| compound | case | method | result |
|---|---|---|---|
| an intermediate of the gas-phase ligand exchange Rh(CH3)3F3 + Al(CH3)3 → Rh(CH3)4F2 + Al(CH3)2F | doublet, whose only reacting bonds are the old Rh-F and the new Al-F | ωB97X-D3(BJ) | Rh-F distance (bond that the reaction breaks) 2.22 Å; Rh-F Mayer bond order (bond that the reaction breaks) 0.22; Al-C distance (bond that the reaction breaks) 5.16 Å; Al-C Mayer bond order (bond that the reaction breaks) 0.00; Rh-C distance (bond that the reaction forms) 4.33 Å; Rh-C Mayer bond order (bond that the reaction forms) 0.02 |
| the transition state of the gas-phase protolysis RhF6 + HCl → RhClF5 + HF | quartet path, step 2 of 2 | ωB97X-D3(BJ) | Rh-F distance (bond that the reaction breaks) 2.61 Å; Rh-F Mayer bond order (bond that the reaction breaks) 0.20; H-Cl distance (bond that the reaction breaks) 3.75 Å; H-Cl Mayer bond order (bond that the reaction breaks) 0.00; Rh-Cl distance (bond that the reaction forms) 3.01 Å; Rh-Cl Mayer bond order (bond that the reaction forms) 0.22 |